According to LDA on r²SCAN+rVV10 geometries, a free-standing (001) slab of polar orthorhombic (Pca21) HfO$_2$ with 6 cation layers (polarization along c, 1×2 surface cell, positive and negative polar surfaces bearing 2 OH⁻ and 2 H⁺ respectively, In-doped (2 on Hf sites, with 1 O vacancy, per 52 Å² cell), dopants in the surface cation layer on the positive side) (remark: not checked against measurements; includes a lasting rearrangement of the host) has a solution energy (taking up bixbyite In2O3 and giving off monoclinic HfO2) of -0.032 eV per In.